Simulation summary

When Pb(OH)Br (No. 62) is calculated with r2SCAN meta-GGA, the ratio of bulk to shear moduli (K/G) is 2.53, the longitudinal speed of sound is 2.65 km/s, the vt is 1.35 km/s, the vm is 1.51 km/s, the Debye temperature TD is 168 K and the theoretical minimum κL is 0.41 W/m·K.
We ran r2SCAN meta-GGA on Zr₂Co₃Ir intermetallic (No. 166) (remark: metallic, and in good metals electrons carry most of the heat) and found that its ratio of bulk to shear moduli (K/G) is 2.36, its longitudinal speed of sound is 5.17 km/s, its vt is 2.69 km/s, its vm is 3.01 km/s, its Debye temperature TD is 364 K and its theoretical minimum κL is 0.97 W/m·K.
When Ca₃Ni₈In₄ intermetallic (No. 186) is calculated with r2SCAN meta-GGA (remark: metallic, and in good metals electrons carry most of the heat), the ratio of bulk to shear moduli (K/G) is 2.41, the longitudinal speed of sound is 4.57 km/s, the vt is 2.36 km/s, the vm is 2.65 km/s, the Debye temperature TD is 306 K and the theoretical minimum κL is 0.78 W/m·K.
We ran r2SCAN meta-GGA on CaMg₂MnSe₄ (calcium magnesium manganese selenide) (No. 139) and found that its ratio of bulk to shear moduli (K/G) is 1.56, its longitudinal speed of sound is 5.16 km/s, its vt is 3.04 km/s, its vm is 3.36 km/s, its Debye temperature TD is 358 K and its theoretical minimum κL is 0.80 W/m·K.
We ran r2SCAN meta-GGA on Ag₄SiP₈ (No. 88) and found that its ratio of bulk to shear moduli (K/G) is 2.02, its longitudinal speed of sound is 5.31 km/s, its vt is 2.90 km/s, its vm is 3.23 km/s, its Debye temperature TD is 361 K and its theoretical minimum κL is 0.87 W/m·K.
We ran r2SCAN meta-GGA on LuGaO3 (P63/mmc) and found that its ratio of bulk to shear moduli (K/G) is 2.28, its longitudinal speed of sound is 6.10 km/s, its vt is 3.21 km/s, its vm is 3.59 km/s, its Debye temperature TD is 468 K and its theoretical minimum κL is 1.3 W/m·K.
When Ti₄AsTe₅ (No. 12) is calculated with r2SCAN meta-GGA (remark: metallic, and in good metals electrons carry most of the heat), the ratio of bulk to shear moduli (K/G) is 1.47, the longitudinal speed of sound is 4.06 km/s, the vt is 2.43 km/s, the vm is 2.69 km/s, the Debye temperature TD is 276 K and the theoretical minimum κL is 0.59 W/m·K.
When Mn₂CoB₂ (manganese cobalt boride) (No. 65) is calculated with r2SCAN meta-GGA (remark: metallic, and in good metals electrons carry most of the heat), the ratio of bulk to shear moduli (K/G) is 1.36, the longitudinal speed of sound is 7.96 km/s, the vt is 4.85 km/s, the vm is 5.36 km/s, the Debye temperature TD is 762 K and the theoretical minimum κL is 2.2 W/m·K.
When C₁₂H₁₀Cl₂HgN₄O₂ (No. 13) is calculated with r2SCAN+rVV10, the ratio of bulk to shear moduli (K/G) is 2.02, the longitudinal speed of sound is 3.43 km/s, the vt is 1.87 km/s, the vm is 2.08 km/s, the Debye temperature TD is 278 K and the theoretical minimum κL is 0.80 W/m·K.
We ran r2SCAN meta-GGA on MnCuAu4 (C2/m) (remark: metallic, and in good metals electrons carry most of the heat) and found that its ratio of bulk to shear moduli (K/G) is 5.63, its longitudinal speed of sound is 3.36 km/s, its vt is 1.27 km/s, its vm is 1.44 km/s, its Debye temperature TD is 170 K and its theoretical minimum κL is 0.51 W/m·K.
When MgCuIn2 (Cmcm) is calculated with r2SCAN meta-GGA (remark: metallic, and in good metals electrons carry most of the heat), the ratio of bulk to shear moduli (K/G) is 2.42, the longitudinal speed of sound is 3.97 km/s, the vt is 2.05 km/s, the vm is 2.30 km/s, the Debye temperature TD is 252 K and the theoretical minimum κL is 0.61 W/m·K.
We ran r2SCAN+rVV10 on BaCaMgBi2 (Cmc21) and found that its ratio of bulk to shear moduli (K/G) is 1.50, its longitudinal speed of sound is 3.31 km/s, its vt is 1.96 km/s, its vm is 2.18 km/s, its Debye temperature TD is 199 K and its theoretical minimum κL is 0.38 W/m·K.
We ran r2SCAN meta-GGA on MnZn₅ intermetallic (No. 65) (remark: metallic, and in good metals electrons carry most of the heat) and found that its ratio of bulk to shear moduli (K/G) is 2.08, its longitudinal speed of sound is 4.48 km/s, its vt is 2.42 km/s, its vm is 2.70 km/s, its Debye temperature TD is 334 K and its theoretical minimum κL is 0.89 W/m·K.
When Pd₉PtAu₂ intermetallic (No. 123) is calculated with r2SCAN meta-GGA (remark: metallic, and in good metals electrons carry most of the heat), the ratio of bulk to shear moduli (K/G) is 3.69, the longitudinal speed of sound is 4.25 km/s, the vt is 1.89 km/s, the vm is 2.14 km/s, the Debye temperature TD is 256 K and the theoretical minimum κL is 0.72 W/m·K.
We ran r2SCAN meta-GGA on Ta₅Nb₆Pt intermetallic (No. 71) (remark: metallic, and in good metals electrons carry most of the heat) and found that its ratio of bulk to shear moduli (K/G) is 3.79, its longitudinal speed of sound is 4.54 km/s, its vt is 2.01 km/s, its vm is 2.26 km/s, its Debye temperature TD is 259 K and its theoretical minimum κL is 0.70 W/m·K.
When AgF₂ (silver fluoride) (No. 140) is calculated with r2SCAN meta-GGA, the ratio of bulk to shear moduli (K/G) is 3.49, the longitudinal speed of sound is 3.88 km/s, the vt is 1.77 km/s, the vm is 1.99 km/s, the Debye temperature TD is 247 K and the theoretical minimum κL is 0.72 W/m·K.